First-principles data

Al2(SO4)(OH)3Cl·6H2O (C2/c) by r²SCAN+rVV10 => elastic stiffness C11 91.6 GPa, elastic stiffness C12 28.2 GPa, elastic stiffness C13 29.3 GPa, elastic stiffness C22 70.2 GPa, elastic stiffness C23 38.9 GPa, elastic stiffness C33 80.4 GPa
C10H17Br2N3 (P21) by r²SCAN+rVV10 => elastic stiffness C11 31.6 GPa, elastic stiffness C12 7.6 GPa, elastic stiffness C13 6.6 GPa, elastic stiffness C22 20.6 GPa, elastic stiffness C23 7.5 GPa, elastic stiffness C33 20.8 GPa
Cs₂Fe(SO₄)₂·6H₂O (P2₁/c) by r²SCAN+U => elastic stiffness C44 8.2 GPa, elastic stiffness C55 12.9 GPa, elastic stiffness C66 5.3 GPa, elastic stiffness C15 -6.6 GPa, elastic stiffness C25 0.8 GPa, elastic stiffness C35 -4.3 GPa
Ba₃Mn₂O₉Zr (P6₃/mmc) by r²SCAN+U => elastic stiffness C11 261 GPa, elastic stiffness C12 83.1 GPa, elastic stiffness C13 79.9 GPa, elastic stiffness C33 294 GPa, elastic stiffness C44 75.7 GPa
Nb8Zn (I4/mmm) by DFT (r2SCAN) => elastic stiffness C11 195 GPa, elastic stiffness C12 183 GPa, elastic stiffness C13 134 GPa, elastic stiffness C33 235 GPa, elastic stiffness C44 36.5 GPa, elastic stiffness C66 18.9 GPa
Y3AsSe2 (Immm) by DFT (r2SCAN) => elastic stiffness C11 142 GPa, elastic stiffness C12 25.1 GPa, elastic stiffness C13 74.8 GPa, elastic stiffness C22 205 GPa, elastic stiffness C23 26.7 GPa, elastic stiffness C33 134 GPa
Bi₂O₁₂PdSe₄ (P2₁/c) by DFT (r2SCAN) => elastic stiffness C46 -12.4 GPa
C₁₃H₁₆Ru (P1̄) by r²SCAN+rVV10 => elastic stiffness C11 28.2 GPa, elastic stiffness C12 8.8 GPa, elastic stiffness C13 5.4 GPa, elastic stiffness C22 22.5 GPa, elastic stiffness C23 7.6 GPa, elastic stiffness C33 25.7 GPa
CoLa₂NPt (P4/mmm) by DFT (r2SCAN) => elastic stiffness C11 178 GPa, elastic stiffness C12 77.6 GPa, elastic stiffness C13 57.6 GPa, elastic stiffness C33 271 GPa, elastic stiffness C44 23.5 GPa, elastic stiffness C66 46.1 GPa
Ge₃PdY₃ (C2/m) by DFT (r2SCAN) => elastic stiffness C11 163 GPa, elastic stiffness C12 67.5 GPa, elastic stiffness C13 46.4 GPa, elastic stiffness C22 168 GPa, elastic stiffness C23 60.5 GPa, elastic stiffness C33 162 GPa
Ga₅Rh₃ (P1̄) by DFT (r2SCAN) => elastic stiffness C45 -8.9 GPa, elastic stiffness C46 2.6 GPa, elastic stiffness C56 -9.5 GPa
I₆K₂O₁₈Ti (R3̄) by DFT (r2SCAN) => elastic stiffness C11 66.7 GPa, elastic stiffness C12 19.5 GPa, elastic stiffness C13 7.5 GPa, elastic stiffness C33 56.8 GPa, elastic stiffness C44 21.9 GPa, elastic stiffness C14 1.7 GPa
MoTi₆Zn₅ (Cmmm) by DFT (r2SCAN) => elastic stiffness C11 241 GPa, elastic stiffness C12 40.8 GPa, elastic stiffness C13 115 GPa, elastic stiffness C22 241 GPa, elastic stiffness C23 113 GPa, elastic stiffness C33 168 GPa
CaFe₂NP (Cmcm) by DFT (r2SCAN) => elastic stiffness C44 87.1 GPa, elastic stiffness C55 100 GPa, elastic stiffness C66 81.3 GPa
NiPY (P6₃/mmc) by DFT (r2SCAN) => elastic stiffness C11 251 GPa, elastic stiffness C12 104 GPa, elastic stiffness C13 89.2 GPa, elastic stiffness C33 159 GPa, elastic stiffness C44 71.0 GPa
Zr2CuSi (P21/m) by DFT (r2SCAN) => elastic stiffness C46 -11.7 GPa
Dy₂S₄Sr (Pnma) by DFT (r2SCAN) => elastic stiffness C11 89.2 GPa, elastic stiffness C12 36.6 GPa, elastic stiffness C13 38.2 GPa, elastic stiffness C22 134 GPa, elastic stiffness C23 46.1 GPa, elastic stiffness C33 124 GPa
Mn4Cu2Ga2N (P4/mmm) by DFT (r2SCAN) => elastic stiffness C11 182 GPa, elastic stiffness C12 53.1 GPa, elastic stiffness C13 72.2 GPa, elastic stiffness C33 154 GPa, elastic stiffness C44 62.0 GPa, elastic stiffness C66 63.4 GPa
AsBi₂NSr₆ (P2₁/c) by r²SCAN+rVV10 => elastic stiffness C44 24.0 GPa, elastic stiffness C55 22.1 GPa, elastic stiffness C66 25.6 GPa, elastic stiffness C15 1.8 GPa, elastic stiffness C25 1.1 GPa, elastic stiffness C35 -4.3 GPa
Ba2Pt8P (Amm2) by DFT (r2SCAN) => elastic stiffness C44 48.1 GPa, elastic stiffness C55 62.5 GPa, elastic stiffness C66 69.0 GPa
CrMn₆N₂Sn (P4/mmm) by DFT (r2SCAN) => elastic stiffness C11 205 GPa, elastic stiffness C12 42.6 GPa, elastic stiffness C13 61.7 GPa, elastic stiffness C33 206 GPa, elastic stiffness C44 60.5 GPa, elastic stiffness C66 58.8 GPa
Ba₂LaO₆Rh (Fm3̄m) by DFT (r2SCAN) => elastic stiffness C11 259 GPa, elastic stiffness C12 70.3 GPa, elastic stiffness C44 29.8 GPa
CsRb4I5 (R-3m) by r²SCAN+rVV10 => elastic stiffness C11 19.7 GPa, elastic stiffness C12 6.4 GPa, elastic stiffness C13 10.7 GPa, elastic stiffness C33 15.9 GPa, elastic stiffness C44 10.9 GPa, elastic stiffness C14 5.9 GPa
P₄Th₃ (I4̄3d) by DFT (r2SCAN) => elastic stiffness C11 195 GPa, elastic stiffness C12 68.5 GPa, elastic stiffness C44 58.3 GPa